{"compound": "ordered MoPtS0.5Se2Te1.5", "space_group": "Pm", "method": "LDA", "remark": "doubtful: it includes the strain energy of another functional's geometry", "mixing energy relative to Mo4SSe4Te3 and Pt4SSe4Te3 in the Pm structure [meV/atom]": 83.26}